First-principles data

With HSE, we obtain for MgPtAs in F4̄3m, No. 216 a D(E) averaged from about 0.4 eV below to about 0.4 eV above E_F of 0.378 states/eV per atom. Calculations on Te_Cl (site 3 of 4) in SrCl₄ in P1̄, No. 2 (1 in 24) with PET-OMat-S (machine-learned potential) yield a substitution energy of 0.79 eV. Calculations on a (100) film of Ba₂Cu₂O₃ (about 13 Å thick (on the ordered crystal's own axes)) with DFT-LDA yield an ionization potential of 3.66 eV. With EAM (force field), we obtain for a (100) slab of AuAg₂ in Immm, No. 71 (5.7 Å film) a surface formation energy of 1.13 J m-2. Calculations on ordered Hf₀.₅Zr₀.₅NbSe₃Te in Pm, No. 6 with rVV10 yield a calculated bandgap energy of 0.00 eV. Calculations on a (112̄0) slab of CaAlAsO in P6₃mc, No. 186 (3.9 Å film) with SevenNet-l3i5 (machine-learned potential) yield a surface formation energy of 0.62 J m-2. Calculations on a (110) slab of MgRhSb in F4̄3m, No. 216 (13.1 Å film) with r2SCAN+SOC (remark: doubtful: it includes the strain energy of another functional's geometry) yield a surface formation energy of 1.02 J m-2. With GGA-PBEsol, we obtain for ordered Ta₀.₂₅Nb₀.₇₅CoP in Pm, No. 6 a heat of formation of -1.00 eV/atom. With GGA-PBEsol, we obtain for Ga₇CuTe₉ in P1, No. 1 (middle pair) a closest separation of the Cu atom pair of 2.727 Å. With DFT-LDA, we obtain for ZnIn₂ in Fm3̄m, No. 225 (remark: doubtful) a D(E) averaged from about 0.4 eV below to about 0.4 eV above E_F of 0.324 states/eV per atom. Calculations on Ag_Au in antiperovskite Rb₃AuO in Pm3̄m, No. 221 (1 in 7) with GGA-PBEsol yield a calculated energy gap between occupied and unoccupied states of 0.082 eV. With r²SCAN, we obtain for a (100) slab of FeNbGe₂ in P4/nmm, No. 129 (3.6 Å film) a D(E) averaged from about 0.2 eV below to about 0.2 eV above E_F of 0.459 states/eV per atom, a DOS spin polarization near E_F of 9.02 % and a max. atomic spin moment m_s of 2.641 μB. With GGA-PBEsol, we obtain for Cd substituting for In in TiAl3-type Pd3In in I4/mmm (1 in 8) a D(E) averaged from about 0.4 eV below to about 0.4 eV above E_F of 0.629 states/eV per atom. With DFT-LDA, we obtain for the (010) surface of Ag2PdF4 in P21/c (8.7 Å film) a calculated bandgap energy of 1.09 eV. Calculations on a sheet of Ag₂CdP₂S₆ in C2/c, No. 15 (2 layers) with r2SCAN+D4 yield an ionization potential of 6.33 eV. Calculations on the (100) surface of K2SnBr4 in C2/m (18.6 Å film) with HSEsol yield an EA of 2.48 eV.